Formula & Space group & Case & Method & Remark & Density of states within about 0.2 eV of the Fermi level [states/eV per atom] \\
\hline
AlCu$_4$Pt$_3$ & R3m & - & r2SCAN & - & 0.472 \\
Ba$_2$S$_3$Y & - & (10-10) film, ≈14-Å-thick layer with the outermost Ba substituted by Ca, indices in the ordered crystal's lattice basis & HSE06 & - & 0.277 \\
BMoTa & Cmcm & - & rev-vdW-DF2 & - & 0.361 \\
CGe$_4$ & C2/m & (110) surface, t$_{film}$ = 7.2 Å & PBEsol & - & 0.199 \\
HfN$_3$NbTi & P3m1 & (11$\bar{2}$0) surface, t$_{film}$ = 9.3 Å & BEEF-vdW & - & 0.490 \\
S$_3$SeSnTi & Cm & - & r2SCAN & - & 0.156 \\
PdV & Pnma & (110) surface, t$_{film}$ = 5.9 Å & r2SCAN & doubtful: the cells may be in different spin or electronic states, so their differences needn't come from the stated change & 0.841 \\
VSn2 & I4/mcm & (100) surface, 10.0 Å film & HSE06 & - & 0.624 \\
AlC$_2$Hf$_4$Se & P$\bar{6}$m2 & (11$\bar{2}$0) surface, t$_{film}$ = 6.6 Å & r2SCAN & - & 0.519 \\
L12 Rh$_3$Sc & - & (111) surface, t$_{film}$ = 4.5 Å & rVV10 & - & 1.710 \\
Ni$_4$S & - & (001) film, roughly 10 Å in thickness, outermost Ni sites occupied by Pd & WC & - & 0.802 \\
Ag$_2$Mg$_6$Pt & P$\bar{3}$m1 & (10$\bar{1}$1) surface, t$_{film}$ = 14.7 Å & HSE06 & - & 0.347 \\